{"formula": "triclinic Co13Ni2", "sg": "P-1", "xc": "DFT-r2SCAN", "formation energy per atom [eV per atom]": 0.01}
{"formula": "orthorhombic Ho3AlC3", "sg": "Pnma", "xc": "r²SCAN+D4", "formation energy per atom [eV per atom]": -0.49}
{"formula": "tetragonal Mg4HgS5", "sg": "I4/m", "xc": "DFT-r2SCAN", "formation energy per atom [eV per atom]": -1.32}
{"formula": "stannite-type CuZn2GaSe4", "xc": "r²SCAN+rVV10", "formation energy per atom [eV per atom]": -0.69}
{"formula": "NiAs-type AlAs", "sg": "P63/mmc", "xc": "DFT-r2SCAN", "formation energy per atom [eV per atom]": -0.31, "lab value": "AlAs (F-43m): formation enthalpy = -27.8 kcal/mol (298 K)"}
{"formula": "rhombohedral Sc2TlP", "sg": "R-3m", "xc": "DFT-HSE06", "formation energy per atom [eV per atom]": -1.02}
{"formula": "orthorhombic YTi2O5", "sg": "Pmn2_1", "xc": "r²SCAN+U", "formation energy per atom [eV per atom]": -3.44}
{"formula": "orthorhombic LuAu3", "sg": "Pmmn", "xc": "DFT-r2SCAN", "formation energy per atom [eV per atom]": -0.72}
{"formula": "tetragonal Pu2Ni2In", "sg": "P4/mbm", "xc": "DFT-r2SCAN", "formation energy per atom [eV per atom]": -0.34}
{"formula": "InAl3As4", "sg": "P-43m", "xc": "DFT-r2SCAN", "formation energy per atom [eV per atom]": -0.56}
{"formula": "tetragonal RuBe16Sn8Ge7As32", "sg": "P-4", "xc": "DFT-r2SCAN", "formation energy per atom [eV per atom]": -0.22}
{"formula": "cubic V2WMo", "sg": "Fm-3m", "xc": "DFT-r2SCAN", "formation energy per atom [eV per atom]": -0.10}
{"formula": "trigonal Tl6SeS2", "sg": "P31m", "xc": "r²SCAN+rVV10", "formation energy per atom [eV per atom]": -0.42}
{"formula": "BiAsTeSe2", "sg": "R3m", "xc": "optB86b-vdW", "formation energy per atom [eV per atom]": -0.22}
{"formula": "tetragonal MnGaGe", "sg": "P4/nmm", "xc": "DFT-r2SCAN", "formation energy per atom [eV per atom]": -0.12}
{"formula": "orthorhombic BiGaO3", "sg": "Pcca", "xc": "r²SCAN+rVV10", "formation energy per atom [eV per atom]": -1.73}